Calculated properties

compound  symmetry  case  functional  remark  result
TiNi3  Pmmn  at 15 GPa  r2SCAN  -  unit-cell parameter a 3.992 Å; b-axis length 4.951 Å; length of lattice vector c 4.366 Å; crystallographic density Dx 8.620 g cm⁻³; mean distance to the closest neighbouring atom 2.444 Å; shortest Ti nearest-neighbour distance 2.478 Å
orthorhombic Ge2Ni3RuSi2  #38  -  PBEsol  -  density of states N(E) averaged over approximately EF ± 0.2 eV 0.203 states/eV per atom
cubic Cu4NbPt  #216  +1.2% biaxial strain in the (001) plane  LDA  -  density of states N(E) averaged over approximately EF ± 0.2 eV 0.599 states/eV per atom
orthorhombic C13H9NSe  #19  at 4 GPa  HSE06+D3(BJ)  doubtful: the cell isn't fully relaxed  calculated VBM–CBM gap 2.94 eV